Formula, Symmetry, System, Theory, Result
Co3Ag, No. 187, "(11-20) surface plane, film 6.4 angstroms in thickness", GGA-PBEsol, mean distance to the nearest neighbour 2.398 Å; distance between the film's outermost nuclei 5.827 Å; shortest distance between two atoms 2.287 Å
PdAu3In3Sn3, No. 156, "(11-20) surface plane, film 6.7 angstroms in thickness", r2SCAN meta-GGA, mean distance to the nearest neighbour 2.748 Å; distance between the film's outermost nuclei 4.948 Å; shortest distance between two atoms 2.639 Å
VWMoRu, No. 216, "(110) surface plane, film 10.8 angstroms in thickness", r2SCAN meta-GGA, mean distance to the nearest neighbour 2.583 Å; distance between the film's outermost nuclei 8.646 Å; shortest distance between two atoms 2.502 Å
MgAgAs-type ErPtSb, -, "(110) surface plane, film 4.6 angstroms in thickness", GGA-PBEsol, mean distance to the nearest neighbour 2.671 Å; distance between the film's outermost nuclei 2.526 Å; shortest distance between two atoms 2.661 Å
Ti2TaC2N, No. 164, "(10-10) surface plane, film 10.6 angstroms in thickness", r2SCAN meta-GGA, mean distance to the nearest neighbour 2.064 Å; distance between the film's outermost nuclei 9.543 Å; shortest distance between two atoms 1.973 Å
AuAlS2, R-3m, "(10-10) surface, 10.2 Å film", r2SCAN meta-GGA, mean distance to the nearest neighbour 2.304 Å; distance between the film's outermost nuclei 9.551 Å; shortest distance between two atoms 2.248 Å
CsInBr3, No. 225, "(110) surface plane, film 8.0 angstroms in thickness", HSE06 hybrid DFT, mean distance to the nearest neighbour 2.915 Å; distance between the film's outermost nuclei 7.108 Å; shortest distance between two atoms 2.593 Å
HT-TiPtGe, Pnma, "(001) surface, 15.0 Å film", r2SCAN meta-GGA, mean distance to the nearest neighbour 2.531 Å; distance between the film's outermost nuclei 13.73 Å; shortest distance between two atoms 2.430 Å
Sc3AsSe2, No. 12, "(010) surface plane, film 11.5 angstroms in thickness", r2SCAN meta-GGA, mean distance to the nearest neighbour 2.677 Å; distance between the film's outermost nuclei 10.03 Å; shortest distance between two atoms 2.614 Å
WIrO4, Cmmm, "(010) surface, 13.4 Å film", r2SCAN meta-GGA, mean distance to the nearest neighbour 1.961 Å; distance between the film's outermost nuclei 12.51 Å; shortest distance between two atoms 1.910 Å
Ca2Ir2InSn3, Cm, "(010) surface, 8.7 Å film", r2SCAN meta-GGA, mean distance to the nearest neighbour 2.736 Å; distance between the film's outermost nuclei 6.818 Å; shortest distance between two atoms 2.630 Å
InBiS, No. 12, "sheet, 3 ML", HSE06+D3, mean distance to the nearest neighbour 2.657 Å; height between the outermost atoms 14.53 Å; mean spacing of the layers 5.713 Å
InGa3N3As, Cm, "(010) surface, 5.2 Å film", r2SCAN meta-GGA, mean distance to the nearest neighbour 1.994 Å; distance between the film's outermost nuclei 4.665 Å; shortest distance between two atoms 1.861 Å
MgCd2SSe2, Cmc21, "(010) surface, 7.3 Å film", HSE06 hybrid DFT, mean distance to the nearest neighbour 2.491 Å; distance between the film's outermost nuclei 5.385 Å; shortest distance between two atoms 2.336 Å
TaVGe, No. 62, "(010) surface plane, film 5.1 angstroms in thickness", r2SCAN meta-GGA, mean distance to the nearest neighbour 2.528 Å; distance between the film's outermost nuclei 3.817 Å; shortest distance between two atoms 2.457 Å
Co4Pt3, No. 139, "(001) surface plane, film 12.5 angstroms in thickness", r2SCAN meta-GGA, mean distance to the nearest neighbour 2.520 Å; distance between the film's outermost nuclei 10.38 Å; shortest distance between two atoms 2.449 Å
In2Ga2N3As, No. 8, "(010) surface plane, film 8.5 angstroms in thickness", GGA-PBEsol, mean distance to the nearest neighbour 2.039 Å; distance between the film's outermost nuclei 8.419 Å; shortest distance between two atoms 1.862 Å
Pb4CdTe5, -, "(100) film, about 8 Å thick ({322} on the underlying cubic axes), with S for the outermost Te", GGA-PBEsol, mean distance to the nearest neighbour 2.838 Å; height between the outermost atoms 6.228 Å; distance from a replaced site to the nearest atom of the rest of the film 2.572 Å
CaNbBi2O8, No. 65, "(010) surface plane, film 10.7 angstroms in thickness", r2SCAN meta-GGA, mean distance to the nearest neighbour 2.047 Å; distance between the film's outermost nuclei 9.875 Å; shortest distance between two atoms 1.835 Å
Mg3La4Co2, P2/m, "(110) surface, 6.6 Å film", r2SCAN meta-GGA, mean distance to the nearest neighbour 2.534 Å; distance between the film's outermost nuclei 5.830 Å; shortest distance between two atoms 2.156 Å
Mn2CrCGe, I4/mcm, "(100) surface, 7.8 Å film", GGA-PBEsol, mean distance to the nearest neighbour 1.994 Å; distance between the film's outermost nuclei 6.831 Å; shortest distance between two atoms 1.826 Å
LaAuZn2In, I-4m2, "(100) surface, 8.7 Å film", r2SCAN meta-GGA, mean distance to the nearest neighbour 2.684 Å; distance between the film's outermost nuclei 7.031 Å; shortest distance between two atoms 2.379 Å
RhNi3Se8, No. 164, "sheet, 1L", r2SCAN+D3(BJ), mean distance to the nearest neighbour 2.383 Å; height between the outermost atoms 2.651 Å; lattice constant a 6.955 Å
Hf5RuRh4, -, "(110) film, ~9 Å thick, outermost Rh replaced by Cu", GGA-PBEsol, mean distance to the nearest neighbour 2.670 Å; height between the outermost atoms 7.206 Å; distance from a replaced site to the nearest atom of the rest of the film 2.691 Å
BaMg, -, "(101) film, about 12 Å thick, with Ca for the outermost Ba", GGA-PBEsol, mean distance to the nearest neighbour 3.419 Å; height between the outermost atoms 8.522 Å; distance from a replaced site to the nearest atom of the rest of the film 3.323 Å
V8N, No. 136, "(100) surface plane, film 17.2 angstroms in thickness", r2SCAN meta-GGA, mean distance to the nearest neighbour 2.199 Å; distance between the film's outermost nuclei 15.84 Å; shortest distance between two atoms 1.880 Å
AuAl8, No. 139, "(001) surface plane, film 4.0 angstroms in thickness", r2SCAN meta-GGA, mean distance to the nearest neighbour 2.636 Å; distance between the film's outermost nuclei 3.061 Å; shortest distance between two atoms 2.598 Å
ZrPd2Cu, No. 59, "(100) surface plane, film 9.1 angstroms in thickness", r2SCAN meta-GGA, mean distance to the nearest neighbour 2.701 Å; distance between the film's outermost nuclei 6.874 Å; shortest distance between two atoms 2.689 Å
GaAl4AsSb4, No. 160, "(11-20) surface plane, film 6.4 angstroms in thickness", r2SCAN meta-GGA, mean distance to the nearest neighbour 2.596 Å; distance between the film's outermost nuclei 4.896 Å; shortest distance between two atoms 2.424 Å
Sc3Pd2Zn, No. 123, "(110) surface plane, film 9.3 angstroms in thickness", r2SCAN meta-GGA, mean distance to the nearest neighbour 2.758 Å; distance between the film's outermost nuclei 7.126 Å; shortest distance between two atoms 2.657 Å
Sc4PdIn3, No. 123, "(110) surface plane, film 9.3 angstroms in thickness", r2SCAN meta-GGA, mean distance to the nearest neighbour 2.959 Å; distance between the film's outermost nuclei 7.091 Å; shortest distance between two atoms 2.623 Å
Cs2AuMnBr6, No. 139, "(100) surface plane, film 11.6 angstroms in thickness", HSE06 hybrid DFT, mean distance to the nearest neighbour 2.709 Å; distance between the film's outermost nuclei 11.49 Å; shortest distance between two atoms 2.410 Å